Calculated properties

| crystal | symmetry | case | functional | remark | result |
|---|---|---|---|---|---|
| La2Ga2Sn | P4/mbm | aluminum substitutional on tin, on 1 of 6 sublattice sites | r2SCAN+SOC | - | density of states N(E) averaged over approximately EF ± 0.4 eV 0.531 states/eV per atom |
| Zr5Al4 | P63/mcm | zinc substitutional on aluminum (13-fold site), on 1 of 16 sublattice sites | MS-B86bl | - | density of states N(E) averaged over approximately EF ± 0.4 eV 0.837 states/eV per atom |
| Ti8C5 | R-3m | germanium substitutional on carbon (site 3 of 3), on 1 of 10 sublattice sites | MS1 | doubtful: the average over energy may be far from the value at the Fermi level itself, and can even change the other way | density of states N(E) averaged over approximately EF ± 0.4 eV 0.503 states/eV per atom |
| LaMn2BSi2 | P4/mmm | neutral silicon-on-manganese antisite, 24-atom supercell | HSE06 | - | density of states N(E) averaged over approximately EF ± 0.4 eV 0.267 states/eV per atom; spin polarization near EF -3.48 %; net μ_spin per cell 18.78 Bohr magnetons; maximum site-projected spin moment 2.993 Bohr magnetons |
| CuAlSe2 | R3m | cadmium substitutional on aluminum, on 1 of 7 sublattice sites | r2SCAN | - | density of states N(E) averaged over approximately EF ± 0.4 eV 0.157 states/eV per atom |
| Pt3S2Se2Te2 | C2/m | neutral selenium-on-tellurium antisite, 27-atom supercell | r2SCAN+rVV10 | - | density of states N(E) averaged over approximately EF ± 0.4 eV 0.208 states/eV per atom |
| LaAuAs | P3m1 | - | PBEsol | - | density of states N(E) averaged over approximately EF ± 0.4 eV 0.595 states/eV per atom |
| La2AuZn4Al3 | P-4m2 | tin substitutional on aluminum (5-fold site), on 1 of 12 sublattice sites | HSE06 | - | density of states N(E) averaged over approximately EF ± 0.4 eV 0.371 states/eV per atom |